Computed values

Crystal	Symmetry	Case	Functional	Remark	Fault-induced potential step ΔV (electron potential energy), crossing towards the cation face [eV]
ZnTe	No. 216	(111) coherent twin boundary, rotation twin, 2% biaxial tensile strain in the plane	LDA on r2SCAN geometries	-	-0.009
AlAs	No. 216	intrinsic-type stacking fault on the (111) plane	LDA on r2SCAN geometries	-	0.046
InAs	No. 216	intrinsic-type stacking fault on the (111) plane, normal strain of +3% across the plane (positive = tensile), σ⊥ held at the resulting value and its work included	HSE06 on r2SCAN geometries	the cell has little or no gap	0.020
CdTe	F-43m	intrinsic stacking fault on (111)	LDA on r2SCAN geometries	-	0.003
BeO	No. 186	(0001) intrinsic stacking fault with ...ABABCACA... stacking, biaxially stretched by 2% in the plane	PBEsol on r2SCAN geometries	-	-0.335
SiC	No. 186	single Shockley fault with Zhdanov notation (3,1) on (0001), 4H polytype, Zhdanov symbol read towards the Si-terminated face, in-plane biaxial strain of −2% (compressive)	PBEsol on r2SCAN geometries	-	0.002
InN	No. 186	T2 (I3) stacking fault on (0001)	PBEsol on r2SCAN geometries	-	-0.165
BAs	F-43m	intrinsic stacking fault on (111), under 2% tensile biaxial strain in the plane	HSE06 on r2SCAN geometries	-	-0.080
AlN	No. 186	growth-type intrinsic stacking fault (I1) on (0001), 3% out-of-plane compression, with work against the resulting constant stress counted in the energy	PBEsol on r2SCAN geometries	-	-0.387
BeSe	No. 216	intrinsic-type stacking fault on the (111) plane	PBEsol on r2SCAN geometries	-	-0.015
CdSe	P63mc	inclusion of four cubically stacked layers on (0001), both faces together	LDA on r2SCAN geometries	-	-0.076
GaSb	No. 216	(111) coherent twin boundary, rotation twin, 2% biaxial tensile strain in the plane	LDA on r2SCAN geometries	-	-0.002
InP	No. 216	intrinsic-type stacking fault on the (111) plane	HSE06 on r2SCAN geometries	-	0.038
ZnS	No. 216	intrinsic-type stacking fault on the (111) plane	HSE06 on r2SCAN geometries	-	0.029
AlSb	F-43m	intrinsic stacking fault on (111), under 3% compressive strain along the plane's normal, counting the work against that constant stress	HSE06 on r2SCAN geometries	-	0.011
ZnSe	F-43m	twin lamella three spacings thick on (111), both faces together	HSE06 on r2SCAN geometries	-	0.017